Computed values

[r2SCAN+rVV10//rev-vdW-DF2] CH₃CH₂CH₃* dissociation to CH₃CH₂CH₂* + H* on Ni-terminated δ-Ni₂Si(100) (cell axes ordered b < a < c) (remark: not checked against measurements): ΔE_rxn (species adsorbed separately) = 0.38 eV
[RPBE//r2SCAN+rVV10] AlN(10-10), with one NH2 on each top Al and one H on each top N, reaction N-AlMe2* + H → N-AlMe(CH2)* + H2 (hydrogen abstraction by a radical; following N-H* + AlMe3 → N-AlMe2* + CH4; the grafted Al is bonded to one N and one NH2 of the surface), 0.93 nm² cell (remark: not checked against measurements): energy of the separated products relative to the separated reactants = -0.35 eV, energy of the adsorbed products relative to the separated reactants, prior to desorption = -0.33 eV, energy change on desorption of the product molecule (adsorbed → gas) = -0.02 eV
[optB88-vdW//rev-vdW-DF2] the reaction OBO* → BO* + O* on Mo(110) (remark: not checked against measurements): ΔE_rxn (species adsorbed separately) = -0.56 eV
[RPBE//r2SCAN+rVV10] clean Ir(111), reaction InMe3 → InMe2* + Me* (dissociative adsorption), 1.02 nm² cell (remark: not checked against measurements): reaction energy relative to the separated reactants = -1.07 eV
[rev-vdW-DF2] scission of surface-bound Al(C₂H₅)₃Cl into surface-bound Al(C₂H₅)₂Cl and C₂H₅ on the Al/Co termination of CoAl(110) (remark: this method puts whole depositions too far uphill): ΔE_rxn (species adsorbed separately) = -0.66 eV
[optB88-vdW//rev-vdW-DF2] AlI₃(ads) → AlI₂(ads) + I(ads) on the Cu(111) surface (remark: this method puts whole depositions too far uphill): ΔE_rxn (species adsorbed separately) = 0.04 eV
[r2SCAN+rVV10//rev-vdW-DF2] *MoOCl₄ + *SiI₃ → *MoOCl₃ + *SiClI₃ on Si-terminated Mo₃Si(110) (remark: this method puts whole depositions too far uphill): ΔE_rxn (species adsorbed separately) = -0.24 eV
[optB88-vdW//r2SCAN+rVV10] H-covered Ru(0001) (1 ML, fcc sites), reaction SiMe3(NMe2) → C5H14NSi* + H* (by C-H scission; SiMe3(NMe2) = (dimethylamino)trimethylsilane), 1.01 nm² cell (remark: not checked against measurements): E(adsorbed products) − E(separated reactants) = 0.39 eV
[optB88-vdW//rev-vdW-DF2] *CH₂OH → *CHOH + *H on the Al/Ir-terminated IrAl(110) facet (remark: not checked against measurements): ΔE_rxn (species adsorbed separately) = -0.18 eV
[RPBE//rev-vdW-DF2] reaction Hf(N(CH3)2)* → Hf* + N(CH3)2* on Si-terminated HfSi(210) (axes b < c < a) (remark: this method puts whole depositions too far uphill): ΔE_rxn (species adsorbed separately) = 0.87 eV
[rev-vdW-DF2//r2SCAN+rVV10] clean Co(0001) surface, reaction [C5H14NSi]* + HfCl4 → Cl* + [C5H14NSi]HfCl3* at a full inhibitor layer of (dimethylamino)trimethylsilane (bound by SiMe3(NMe2) → SiC5H14N* + ½ H2; 2.0 per nm²), 1.47 nm² cell (remark: not checked against measurements): E(adsorbed products) − E(separated reactants) = -1.82 eV
[PBE0-D3(BJ) on r2SCAN+rVV10 geometries] a-SiBCN (8 at.% H, Si₂₈B₂₄N₅₄C₈H₁₀ supercell), reaction B-N + H2 → B-H + H-N of one molecule with one B-N bond, lowest found in a search over such bonds (remark: the same calculation in r2SCAN+rVV10 missed its lab check on reaction energies; the glass is a bond-switching model; this glass's gap and easiest reactions may be those of defects): reaction energy ΔE referenced to the isolated molecule and the bare glass, negative if favorable = -1.62 eV
[RPBE//r2SCAN+rVV10] hydroxylated monoclinic HfO2(-111), with 2.3 terminal OH and 2.3 bridging OH per nm², reaction O-H* + O-Hf(MeCp)2(OMe)* → (O)2Hf(MeCp)2* + MeOH (later ligand exchange; following O-H* + Hf(MeCp)2Me(OMe) → O-Hf(MeCp)2(OMe)* + CH4; the grafted Hf is bonded to one O of the surface), 1.31 nm² cell (remark: not checked against measurements): reaction energy to infinitely separated products (best site among those sampled) = 0.73 eV
[optB88-vdW//r2SCAN+rVV10] clean Pt(111) surface, reaction Ru(chd)(CO)3 → C9H7O3Ru* + H* (by C-H scission; Ru(chd)(CO)3 = tricarbonyl(1,3-cyclohexadiene)ruthenium), 1.07 nm² cell (remark: not checked against measurements; its electronic state is in doubt; other bonds change too): reaction energy with the products still adsorbed and the surface annealed, referenced to the separated reactants = -2.71 eV
[r2SCAN+rVV10//rev-vdW-DF2] SiH₂OH(ads) → SiH₂(ads) + OH(ads) on Si-terminated t-MoSi₂(112) (remark: not checked against measurements): ΔE_rxn (species adsorbed separately) = -0.38 eV
[optB88-vdW//rev-vdW-DF2] *CH₃CH(CH₃)NC(CH₂)NCH(CH₃)CH₃ → *CH₃CH(CH₃)NC(CH₂)NC(CH₃)CH₃ + *H on the Ni/Si-terminated NiSi(111) facet (remark: not checked against measurements): ΔE_rxn (species adsorbed separately) = -0.09 eV